Simulation summary

Q: What does PBE0-D3(BJ) give for the gas-phase reaction Zn(C2H5)Br → Zn(C2H5) + Br (remark: not checked against measurements)?
A: The molar enthalpy of reaction at 298 K is 391.1 kJ mol⁻¹ and the ΔS_reaction (T = 298 K, P = 1 bar) is 133 J/(mol K).

Task: estimate the RPBE//PBE0-D3(BJ) result for the gas-phase reaction cyclo[CH2CH2CH2CH2CH2CH2CHCH] → cyclo[CH2CH2CH2CH2CH2CHCHCH] + H (remark: not checked against measurements).
Answer: molar enthalpy of reaction at 298 K 312.4 kJ mol⁻¹